crystal & system & method & remark & E$_{IS}$ − E(DB⁰) − E(H$_{2}$, gas) [eV] & saddle-point energy relative to the neutral dangling bond and H$_{2}$ at infinite separation [eV] & energy of the final state with respect to the neutral dangling bond plus free H$_{2}$ [eV] & reaction energy from isolated reactants to isolated products [eV] \\
\hline
•C≡Si3 defect near the SiO$_{2}$/4H-SiC(1$\bar{1}$00) interface & 1.2 Å into the 4H-SiC from interface 2, total charge 0, reaction: C• + H2 → C-H + H & HSE06 hybrid DFT & one path at one site in one model; this method missed its lab check & -0.01 & 0.76 & 0.12 & 0.11 \\